ordered Ga0.75Al0.25P0.25Sb0.75 (Amm2) by HISS → CBM effective mass 0.08 m0